crystal	space group	case	method	remark	static dielectric constant	experiment
scheelite-type HfSiO4	I41/a	-	r²SCAN	-	14.0	HfSiO4 (amorphous): static permittivity = 11
LuFCl2	C2/c	at 8 GPa	r²SCAN	-	9.0	-
Sr2CaF6	Immm	-	r²SCAN+D3(BJ)-ATM	-	6.9	-
ZnSn2PbSe3S	Cm	-	PBEsol	doubtful	31.8	-
3R β-CuCNS	-	-	PBEsol	-	5.7	-
Cd4MgSSe4	Imm2	-	r²SCAN	-	9.1	-
scheelite hafnium germanate	-	ε = +2.4% along [100], all other strain components zero	r²SCAN	-	16.7	-
hexagonal dilithium peroxide	-	+2% biaxial (11-20) strain at constant perpendicular cell length	PBEsol	-	10.6	-
SnNa2BeS4	I-4	-	PBEsol	-	9.0	-
CuBa2O2F	R-3m	-	PBEsol	-	12.6	-
CsIrTe2	P-3m1	-	r²SCAN	-	12.6	-
Sr2B2S5	P1	-	PBEsol	-	7.8	-